Relaxed structures from a DFT study of the reaction O-SiMe2(NMe2)* + H2O → O-SiMe2(OH)* + HNMe2 (co-reactant's ligand exchange; following O-H* + SiMe2(NMe2)2 → O-SiMe2(NMe2)* + HNMe2; the grafted Si is bonded to one O of the surface) on amorphous InGaZnO4 with 6.9 OH per nm²

They can include metastable forms, forms that only their symmetry keeps from distorting, and reference structures, such as a clean host or a free molecule. Many lattices were held, and may come from another functional. Learned potentials proposed many of the starting structures, and made any amorphous part.

A slab (2 C, 12 Ga, 20 H, 12 In, 56 O, 1 Si and 12 Zn atoms), relaxed in r2SCAN+rVV10 with the first 49 atoms held:
115
Lattice="10.829 0 0 0.3179 10.7511 0 0 0 27.5" pbc="T T F"
H 6.159 1.301 6.038
H 9.985 6.903 6
O 6.706 1.677 6.732
H 1.831 8.44 6.737
O 10.09 6.826 6.95
O 8.868 9.608 7.05
H 6.772 5.285 7.134
O 2.513 8.651 7.381
H 3.297 10.146 7.561
Zn 3.717 7.121 7.902
Zn 6.086 3.032 8.03
O 6.423 4.947 7.963
O 2.601 5.678 8.016
In 7.698 0.346 8.124
Zn 0.766 6.134 8.088
Ga 9.493 8.29 8.071
O 3.888 10.652 8.162
O 5.386 7.717 8.442
O 4.489 2.702 9.114
O 0.259 7.92 9.051
O 1.716 3.176 9.243
Zn 1.709 9.127 9.236
Ga 4.83 9.322 9.173
O 7.258 2.042 9.269
In 2.622 1.39 9.402
H 9.552 5.044 9.396
O 10.501 5.272 9.447
O 6.345 10.305 9.376
O 8.415 7.617 9.45
In 3.377 4.463 9.578
In 6.727 6.307 9.645
O 9.246 10.389 9.787
O 0.994 0.127 9.881
O 3.435 8.629 10.243
In 5.629 1.426 10.6
O 8.09 4.944 10.619
O 4.987 5.459 10.582
Ga 10.218 0.599 10.681
O 9.913 2.411 10.734
Zn 8.079 2.971 10.749
In 10.23 7.105 10.838
In 7.68 9.351 10.783
In 0.573 3.853 10.89
O 3.678 0.929 11.12
O 2.184 5.177 11.183
Zn 4.381 7.154 11.381
O 6.287 7.765 11.385
O 6.467 2.804 11.964
Zn 2.419 8.977 11.968
O 0.566 8.508 11.879
O 6.553 0.057 11.985
O 1.552 2.377 12.122
O 10.402 5.54 12.224
Zn 5.649 4.55 12.294
Ga 8.674 4.973 12.442
O 8.767 8.307 12.442
O 9.943 0.341 12.524
Ga 2.913 1.217 12.886
O 3.292 7.315 12.905
Ga 7.121 7.535 13.088
Ga 10.272 9.331 13.087
O 8.92 3.298 13.215
O 7.176 5.7 13.24
In 2.297 5.411 13.283
O 3.08 10.108 13.319
In 10.753 2.168 13.432
In 6.483 1.24 13.618
O 4.253 4.613 13.661
O 4.434 1.724 13.921
Zn 4.105 8.618 14.135
O 5.994 8.382 14.264
O 1.606 1.299 14.44
O 0.942 4.052 14.54
O 10.821 9.598 14.831
Ga 4.755 3.323 14.884
O 1.381 6.565 14.894
O 6.63 2.865 15.04
Ga 8.416 3.319 15.02
O 7.755 10.717 15.011
Zn 1.904 10.261 15.176
H 1.921 7.247 15.349
O 9.766 2.08 15.467
H 5.263 5.857 15.526
O 8.405 7.884 15.472
Ga 7.035 9.142 15.62
Zn 9.207 0.279 15.72
O 9.122 4.88 15.653
Ga 0.239 5.326 15.792
O 2.966 8.688 15.766
In 1.418 2.485 16.107
O 5.347 5.117 16.146
O 3.509 3.09 16.302
Zn 10.315 8.41 16.253
Ga 8.539 6.389 16.543
H 3.466 8.874 16.571
H 3.491 3.906 16.817
O 1.352 0.593 17.016
O 10.347 6.67 16.994
O 0.972 4.235 17.232
O 6.12 9.175 17.184
O 9.923 10.023 17.36
H 0.558 0.327 17.507
Si 5.856 5.372 17.733
O 7.178 6.31 17.727
H 6.337 8.363 17.663
H 6.968 3.171 17.796
H 0.465 4.279 18.049
H 9.224 9.944 18.017
H 4.283 7.217 18.186
H 5.308 3.03 18.357
C 6.192 3.673 18.383
H 3.563 5.665 18.627
C 4.494 6.243 18.639
H 6.538 3.733 19.419
H 4.762 6.418 19.685

A slab (2 C, 12 Ga, 20 H, 12 In, 56 O, 1 Si and 12 Zn atoms), relaxed in r2SCAN+rVV10 with the first 49 atoms held:
115
Lattice="10.829 0 0 0.3179 10.7511 0 0 0 27.5" pbc="T T F"
H 6.159 1.301 6.038
H 9.985 6.903 6
O 6.706 1.677 6.732
H 1.831 8.44 6.737
O 10.09 6.826 6.95
O 8.868 9.608 7.05
H 6.772 5.285 7.134
O 2.513 8.651 7.381
H 3.297 10.146 7.561
Zn 3.717 7.121 7.902
Zn 6.086 3.032 8.03
O 6.423 4.947 7.963
O 2.601 5.678 8.016
In 7.698 0.346 8.124
Zn 0.766 6.134 8.088
Ga 9.493 8.29 8.071
O 3.888 10.652 8.162
O 5.386 7.717 8.442
O 4.489 2.702 9.114
O 0.259 7.92 9.051
O 1.716 3.176 9.243
Zn 1.709 9.127 9.236
Ga 4.83 9.322 9.173
O 7.258 2.042 9.269
In 2.622 1.39 9.402
H 9.552 5.044 9.396
O 10.501 5.272 9.447
O 6.345 10.305 9.376
O 8.415 7.617 9.45
In 3.377 4.463 9.578
In 6.727 6.307 9.645
O 9.246 10.389 9.787
O 0.994 0.127 9.881
O 3.435 8.629 10.243
In 5.629 1.426 10.6
O 8.09 4.944 10.619
O 4.987 5.459 10.582
Ga 10.218 0.599 10.681
O 9.913 2.411 10.734
Zn 8.079 2.971 10.749
In 10.23 7.105 10.838
In 7.68 9.351 10.783
In 0.573 3.853 10.89
O 3.678 0.929 11.12
O 2.184 5.177 11.183
Zn 4.381 7.154 11.381
O 6.287 7.765 11.385
O 6.467 2.804 11.964
Zn 2.419 8.977 11.968
O 0.556 8.51 11.89
O 6.598 0.079 11.975
O 1.537 2.356 12.121
O 10.402 5.534 12.217
Zn 5.663 4.571 12.285
Ga 8.674 4.981 12.445
O 9.959 0.347 12.535
O 8.757 8.307 12.491
Ga 2.892 1.185 12.87
O 3.312 7.324 12.91
Ga 7.086 7.539 13.075
Ga 10.277 9.339 13.114
O 8.89 3.29 13.207
O 7.165 5.708 13.225
In 2.296 5.442 13.284
O 3.04 10.104 13.331
In 10.759 2.185 13.465
In 6.575 1.273 13.604
O 4.248 4.594 13.638
O 4.48 1.636 13.847
O 6.012 8.449 14.228
Zn 4.09 8.618 14.186
O 1.632 1.339 14.473
O 0.978 4.076 14.535
Ga 4.694 3.227 14.75
O 1.313 6.627 14.816
O 10.763 9.608 14.879
Ga 8.419 3.409 15.021
O 7.446 0.03 15.057
O 6.597 2.966 15.1
Zn 1.874 10.3 15.216
H 1.85 7.302 15.29
O 9.735 2.145 15.473
O 9.117 5.036 15.493
H 5.326 5.998 15.749
Ga 6.904 9.251 15.651
Zn 9.224 0.333 15.761
Ga 0.223 5.384 15.751
O 2.88 8.696 15.751
O 8.223 8.011 15.981
In 1.504 2.567 16.132
O 3.602 3.113 16.251
Zn 10.227 8.478 16.378
H 3.421 8.847 16.54
Ga 8.54 6.349 16.712
H 3.891 5.917 16.78
C 4.956 6.177 16.768
O 5.578 9.55 16.867
O 1.41 0.675 17.039
H 6.228 3.251 17.046
O 10.366 6.698 17.003
H 5.039 7.252 16.965
H 4.127 3.253 17.069
H 5.523 10.474 17.132
O 0.903 4.275 17.197
O 10.014 10.153 17.43
H 0.625 0.426 17.552
O 5.734 3.6 17.809
H 0.42 4.33 18.028
O 7.494 5.625 17.966
Si 5.918 5.246 18.06
H 9.359 10.107 18.133
H 4.218 5.22 19.845
C 5.259 5.545 19.761
H 5.298 6.61 20.007
H 5.845 5.003 20.508

A slab (2 C, 12 Ga, 20 H, 12 In, 56 O, 1 Si and 12 Zn atoms), relaxed in r2SCAN+rVV10 with the first 49 atoms held:
115
Lattice="10.829 0 0 0.3179 10.7511 0 0 0 27.5" pbc="T T F"
H 6.159 1.301 6.038
H 9.985 6.903 6
O 6.706 1.677 6.732
H 1.832 8.44 6.737
O 10.09 6.826 6.95
O 8.868 9.608 7.05
H 6.772 5.285 7.134
O 2.513 8.651 7.381
H 3.297 10.146 7.561
Zn 3.717 7.121 7.902
Zn 6.086 3.032 8.03
O 6.423 4.947 7.963
O 2.601 5.678 8.016
In 7.698 0.346 8.124
Zn 0.766 6.134 8.088
Ga 9.493 8.29 8.071
O 3.888 10.652 8.162
O 5.386 7.717 8.442
O 4.489 2.702 9.114
O 0.259 7.92 9.051
O 1.716 3.176 9.243
Zn 1.709 9.127 9.236
Ga 4.83 9.322 9.173
O 7.258 2.042 9.269
In 2.622 1.39 9.402
H 9.552 5.044 9.396
O 10.501 5.272 9.447
O 8.415 7.617 9.45
O 6.345 10.305 9.376
In 3.377 4.463 9.578
In 6.727 6.307 9.645
O 9.246 10.39 9.787
O 0.994 0.127 9.881
O 3.435 8.628 10.243
In 5.629 1.426 10.6
O 8.09 4.944 10.619
O 4.987 5.459 10.582
Ga 10.218 0.599 10.681
O 9.913 2.411 10.734
Zn 8.079 2.971 10.749
In 10.23 7.105 10.838
In 7.68 9.351 10.783
In 0.573 3.853 10.89
O 3.678 0.929 11.12
O 2.184 5.177 11.183
Zn 4.381 7.154 11.381
O 6.286 7.765 11.385
O 6.467 2.804 11.964
Zn 2.419 8.978 11.968
O 0.558 8.513 11.886
O 6.557 0.057 11.99
O 1.554 2.371 12.118
O 10.4 5.538 12.218
Zn 5.646 4.55 12.296
Ga 8.677 4.968 12.444
O 9.944 0.339 12.527
O 8.755 8.301 12.483
Ga 2.915 1.213 12.892
O 3.298 7.318 12.901
Ga 7.095 7.517 13.066
Ga 10.271 9.333 13.107
O 8.908 3.287 13.212
O 7.172 5.69 13.232
In 2.307 5.413 13.281
O 3.091 10.105 13.319
In 10.751 2.174 13.429
In 6.506 1.27 13.613
O 4.263 4.625 13.673
O 4.446 1.73 13.921
Zn 4.102 8.614 14.153
O 6.001 8.322 14.287
O 1.59 1.285 14.437
O 0.952 4.053 14.52
O 1.357 6.585 14.846
Ga 4.759 3.331 14.891
O 10.782 9.583 14.865
Ga 8.424 3.366 15.029
O 7.766 10.735 15.012
O 6.639 2.885 15.061
Zn 1.891 10.255 15.195
H 1.892 7.266 15.312
O 9.766 2.116 15.481
O 9.13 4.979 15.539
H 5.254 5.871 15.617
Ga 6.931 9.216 15.635
Zn 9.215 0.305 15.728
Ga 0.236 5.352 15.754
O 2.925 8.662 15.751
O 8.278 7.991 15.897
In 1.409 2.495 16.096
O 5.309 5.122 16.227
O 3.511 3.056 16.291
Zn 10.261 8.453 16.358
H 3.474 8.841 16.53
Ga 8.553 6.346 16.672
H 3.529 3.841 16.852
O 5.633 9.501 16.887
O 1.385 0.609 17.021
O 10.376 6.673 17.006
H 5.546 10.434 17.107
O 0.958 4.251 17.197
O 10.001 10.126 17.408
H 0.588 0.338 17.506
Si 5.806 5.36 17.83
O 7.358 5.796 17.884
H 6.085 2.919 17.987
H 0.472 4.321 18.025
H 4.907 7.631 18.126
H 9.341 10.066 18.106
H 3.649 6.411 18.435
C 5.627 3.689 18.615
C 4.709 6.651 18.573
H 4.594 3.392 18.81
H 6.155 3.699 19.574
H 4.896 6.741 19.648

A slab (2 C, 12 Ga, 20 H, 12 In, 56 O, 1 Si and 12 Zn atoms), relaxed in r2SCAN+rVV10 with the first 49 atoms held:
115
Lattice="10.829 0 0 0.3179 10.7511 0 0 0 27.5" pbc="T T F"
H 6.159 1.301 6.038
H 9.985 6.903 6
O 6.706 1.677 6.732
H 1.832 8.44 6.737
O 10.09 6.826 6.95
O 8.868 9.608 7.05
H 6.772 5.285 7.134
O 2.513 8.651 7.381
H 3.297 10.146 7.561
Zn 3.717 7.121 7.902
Zn 6.086 3.032 8.03
O 6.423 4.947 7.963
O 2.601 5.678 8.016
In 7.698 0.346 8.124
Zn 0.766 6.134 8.088
Ga 9.493 8.29 8.071
O 3.888 10.652 8.162
O 5.386 7.717 8.442
O 4.489 2.702 9.114
O 0.259 7.92 9.051
O 1.716 3.176 9.243
Zn 1.709 9.127 9.236
Ga 4.83 9.322 9.173
O 7.258 2.042 9.269
In 2.622 1.39 9.402
H 9.552 5.044 9.396
O 10.501 5.272 9.447
O 8.415 7.617 9.45
O 6.345 10.305 9.376
In 3.377 4.463 9.578
In 6.727 6.307 9.645
O 9.246 10.39 9.787
O 0.994 0.127 9.881
O 3.435 8.628 10.243
In 5.629 1.426 10.6
O 8.09 4.944 10.619
O 4.987 5.459 10.582
Ga 10.218 0.599 10.681
O 9.913 2.411 10.734
Zn 8.079 2.971 10.749
In 10.23 7.105 10.838
In 7.68 9.351 10.783
In 0.573 3.853 10.89
O 3.678 0.929 11.12
O 2.184 5.177 11.183
Zn 4.381 7.154 11.381
O 6.286 7.765 11.385
O 6.467 2.804 11.964
Zn 2.419 8.978 11.968
O 0.556 8.51 11.891
O 6.598 0.078 11.976
O 1.536 2.355 12.121
O 10.403 5.536 12.218
Zn 5.665 4.571 12.283
Ga 8.675 4.983 12.445
O 9.96 0.347 12.535
O 8.756 8.308 12.491
Ga 2.891 1.186 12.87
O 3.312 7.325 12.909
Ga 7.085 7.541 13.077
Ga 10.277 9.339 13.114
O 8.892 3.292 13.202
O 7.165 5.709 13.225
In 2.296 5.444 13.282
O 3.038 10.105 13.332
In 10.758 2.184 13.466
In 6.569 1.27 13.606
O 4.247 4.593 13.633
O 4.477 1.637 13.85
O 6.01 8.456 14.226
Zn 4.089 8.618 14.185
O 1.632 1.341 14.473
O 0.982 4.077 14.534
Ga 4.696 3.231 14.748
O 1.317 6.629 14.815
O 10.763 9.61 14.879
Ga 8.418 3.409 15.016
O 7.438 0.032 15.065
O 6.597 2.966 15.1
Zn 1.873 10.301 15.216
H 1.854 7.304 15.288
O 9.731 2.144 15.47
O 9.121 5.035 15.484
Ga 0.225 5.386 15.747
H 5.363 5.969 15.699
Ga 6.905 9.246 15.654
Zn 9.221 0.333 15.758
O 2.881 8.697 15.752
O 8.229 8.005 15.959
In 1.511 2.57 16.131
O 3.605 3.116 16.251
Zn 10.229 8.477 16.375
H 3.418 8.841 16.545
H 3.908 5.906 16.705
C 4.973 6.167 16.706
Ga 8.542 6.347 16.699
H 5.051 7.245 16.885
O 5.598 9.521 16.896
O 1.412 0.677 17.04
O 10.366 6.696 16.999
H 6.225 3.247 17.082
H 4.129 3.262 17.07
O 0.904 4.275 17.195
H 5.536 10.443 17.166
O 10.007 10.15 17.428
H 0.627 0.431 17.553
O 5.72 3.615 17.828
H 0.419 4.33 18.024
Si 5.912 5.266 18.037
O 7.491 5.629 17.953
H 9.35 10.099 18.129
C 5.231 5.623 19.717
H 4.208 5.248 19.818
H 5.212 6.7 19.9
H 5.841 5.156 20.493
